Crystal, Symmetry, Method, Result
RhY4Te2Se, P2/m, r2SCAN+rVV10, spectral reflectance R(λ) at 450 nm 35 %; spectral reflectance R(λ) at 550 nm 34 %; spectral reflectance R(λ) at 633 nm 28 %; spectral reflectance R(λ) at 650 nm 26 %
C13H11BrO2, P21, r2SCAN+rVV10 shifted to the HSE06 gap, "calculated absorption threshold measured from the band-gap energy 0.12 eV; E_onset (direct absorption, α = 10/μm) 2.98 eV; absorption coefficient at 589 nm from direct transitions 0.00 per μm; η_max of an ideal 0.5 μm thick solar cell (direct transitions only) 3.3 %"
GaAgLa4O, Cmcm, r2SCAN, −Re(ε)/Im(ε) at a wavelength of 633 nm 0.13; opaque-surface solar absorptance α_sol 44 %; visible light transmittance of a 10 nm film 30 %; bandwidth of hyperbolic dispersion 0.00 eV; average interband ε₂ between 800 and 2500 nm 38
KYGe2Br8, P-1, r2SCAN+rVV10, nearest-neighbour Ge–Br distance 2.46 Å; nearest-neighbour Y–Br distance 2.76 Å; nearest-neighbour K–Br distance 3.15 Å
CuMgSr, C2/m, r2SCAN, bare plasma frequency ωpl 4.05 eV; √⟨v_F²⟩ 5.15 ×10⁵ m/s; interconnect figure of merit ρλ 17.1 ×10⁻¹⁶ Ω m²; smallest intraband plasma frequency 3.14 eV; maximum plasma energy ħω_p 4.70 eV; ρ0λ along the best axis 13.2 ×10⁻¹⁶ Ω m²
beta-MnSe, -, r2SCAN, conduction-band density-of-states effective mass 1.2 m_e; NC (300 K) 3.5e+19 per cm³; spacing of the two lowest conduction bands in the spin channel of the CBM 0.45 eV; hole effective mass 4.3 m_e; mdh* 9.2 m_e; NV (300 K) 7e+20 per cm³
Bi2Sb2Te3, R-3m, r2SCAN+rVV10, bulk modulus K 35 GPa
TlYSeS, P-6m2, r2SCAN+rVV10 shifted to the HSE06 gap, "refractive index in the long-wavelength limit 2.64; optical dielectric constant 6.99; index of refraction n for 589 nm light 2.85; double refraction at long wavelengths 0.099; 589 nm birefringence 0.121; E_onset (direct absorption, α = 1/μm) 3.22 eV"
CaEu(OH)2I2, Cm, r2SCAN, formation enthalpy -1.99 eV per atom
K3MnCl7, P4/mbm, r2SCAN+U+rVV10, separation of the two highest valence bands in the VBM spin channel 0.00 eV
CuRbBr2F, P21/m, r2SCAN+U+rVV10, ⟨V_Bader⟩(Rb) 26.1 Å3; ⟨V_Bader⟩(Cu) 12.1 Å3; ⟨V_Bader⟩(Br) 34.1 Å3; ⟨V_Bader⟩(F) 15.6 Å3
La2Cu4AgSn3, P-4m2, r2SCAN, imaginary part of the dielectric constant due to interband transitions at 0.5 eV 49; imaginary part of the dielectric constant due to interband transitions at 0.75 eV 40; imaginary part of the dielectric constant due to interband transitions at 1 eV 30; imaginary part of the dielectric constant due to interband transitions at 1.25 eV 23; imaginary part of the dielectric constant due to interband transitions at 1.5 eV 21; imaginary part of the dielectric constant due to interband transitions at 2 eV 16
Ga2In5Mg, I4/mmm, r2SCAN, unscreened free-carrier plasma energy ħω_p 8.93 eV; smallest principal Drude plasma energy ħω_p 8.62 eV; lowest volume plasmon energy Ep 11.62 eV; −Re(ε)/Im(ε) at a wavelength of 633 nm 2.1; opaque-surface solar absorptance α_sol 10 %; visible light transmittance of a 10 nm film 14 %
CuAg2F4, Cmmm, r2SCAN+U, saturation magnetization 0.10 T
InK6F12, R-3, r2SCAN shifted to the HSE06 gap, "E_onset (direct absorption, α = 1/μm) 3.65 eV; calculated absorption threshold measured from the band-gap energy 0.18 eV; E_onset (direct absorption, α = 10/μm) 5.06 eV; absorption coefficient at 589 nm from direct transitions 0.00 per μm; η_max of an ideal 0.5 μm thick solar cell (direct transitions only) 0.5 %"
Pd4CaSi2, P42/mnm, r2SCAN, atomic volume 16.3 Å3/atom